Calculated properties

formula	case	theory	remark	E(+2/+1) − EV in terms of the 4H-SiC valence band edge [eV]	ε(+2/+1) relative to the conduction band minimum of 4H-SiC, measured downward [eV]	thermodynamic transition level ε(+2/+1) relative to the valence band maximum of amorphous SiO2 [eV]	Ec − E(+2/+1), amorphous SiO2 [eV]	E(+1/0) − EV in terms of the 4H-SiC valence band edge [eV]	ε(+1/0) relative to the conduction band minimum of 4H-SiC, measured downward [eV]
O-site vacancy near the SiO2 (nitrided)/SiC (4H, polar faces) interface	depth 0.9 Å in a-SiO2 from interface 1, Si-face 4H-SiC(0001)/nitrided SiO2, site bound to 2 Si	HSE06 hybrid DFT	one site in one model; a metastable level; this method missed its lab check	0.46	2.68	3.01	4.46	0.03	3.10